Simulation summary

Calculations on LiBeTaO<sub>4</sub> (lithium beryllium tantalum oxide) [I-4, No. 82] with DFT-PBE yield a magnetic moment of 0.0 μB per atom.
Calculations on K<sub>2</sub>MgPdF<sub>6</sub> (potassium magnesium palladium fluoride) [P4/mmm, No. 123] with DFT (r2SCAN) yield a magnetic moment of 0.0 μB per atom.
With hybrid DFT (HSE06), we obtain for α-lithium praseodymium double tungstate (remark: 4f moments left out) a magnetic moment of 0.0 μB per atom.
With DFT (r2SCAN), we obtain for LaNi<sub>2</sub>P<sub>2</sub> (lanthanum nickel phosphide) [P4/nmm, No. 129] a magnetic moment of 0.0 μB per atom.
With hybrid DFT (HSE06), we obtain for orthorhombic sodium perchlorate a magnetic moment of 0.0 μB per atom.
Calculations on LiCoCr<sub>4</sub>O<sub>8</sub> (lithium cobalt chromium oxide) [F-43m, No. 216] with r2SCAN+U (remark: the magnetic order is undecided) yield a magnetic moment of 0.1 μB per atom.
With DFT (r2SCAN), we obtain for MnCr2Se4 [Fd-3m] a magnetic moment of 1.6 μB per atom.
Calculations on Ba<sub>3</sub>Lu<sub>2</sub>Au<sub>2</sub>O<sub>5</sub> (barium lutetium gold oxide) [I4/mmm, No. 139] with HSE06+D3 yield a magnetic moment of 0.0 μB per atom.
Calculations on Mn<sub>2</sub>F<sub>5</sub> (manganese fluoride) [C2/c, No. 15] with r2SCAN+U yield a magnetic moment of 0.0 μB per atom.
With hybrid DFT (HSE06), we obtain for BaCdS<sub>2</sub>O<sub>8</sub> [C2/c, No. 15] a magnetic moment of 0.0 μB per atom.
Calculations on Cd<sub>2</sub>AsCl<sub>2</sub> [P2<sub>1</sub>/c, No. 14] with DFT-PBE yield a magnetic moment of 0.0 μB per atom.
Calculations on Li<sub>2</sub>PdSi<sub>2</sub> (lithium palladium silicide) [R-3m, No. 166] with DFT (r2SCAN) yield a magnetic moment of 0.0 μB per atom.
Calculations on Tl2Ca8O9 [R-3m] with DFT (r2SCAN) yield a magnetic moment of 0.0 μB per atom.
With DFT (r2SCAN), we obtain for Li<sub>5</sub>Tc<sub>3</sub>O<sub>13</sub> (lithium technetium oxide) [P2<sub>1</sub>, No. 4] a magnetic moment of 0.0 μB per atom.
With DFT (r2SCAN), we obtain for Ca<sub>2</sub>BeAs<sub>2</sub> (calcium beryllium arsenide) [Cmce, No. 64] a magnetic moment of 0.0 μB per atom.
With DFT-PBE, we obtain for Cs5BrCl4 [Cmm2] a magnetic moment of 0.0 μB per atom.
Calculations on Li2SiS3 [Cmc21] with r2SCAN+rVV10 yield a magnetic moment of 0.0 μB per atom.
With DFT (r2SCAN), we obtain for RbNaO<sub>2</sub> (rubidium sodium oxide) [P6<sub>3</sub>/mmc, No. 194] a magnetic moment of 0.0 μB per atom.
With r2SCAN+rVV10, we obtain for Pb<sub>2</sub>PdCl<sub>6</sub> (lead palladium chloride) [P-1, No. 2] a magnetic moment of 0.0 μB per atom.
Calculations on the La-Cd-Ga compound La<sub>2</sub>CdGa<sub>2</sub> [P4/mbm, No. 127] with DFT (r2SCAN) yield a magnetic moment of 0.0 μB per atom.
Calculations on lithium orthotitanate [P-43m, No. 215] with r2SCANh yield a magnetic moment of 0.0 μB per atom.
With r2SCAN+U, we obtain for Cr<sub>2</sub>UO<sub>6</sub> (chromium uranium oxide) [P-31m, No. 162] a magnetic moment of 0.0 μB per atom.
With hybrid DFT (HSE06), we obtain for K<sub>3</sub>Nb<sub>3</sub>O<sub>12</sub>B<sub>2</sub> [P31m, No. 157] a magnetic moment of 0.0 μB per atom.
Calculations on gold trichloride [P2<sub>1</sub>/c, No. 14] with r2SCAN+D4 yield a magnetic moment of 0.0 μB per atom.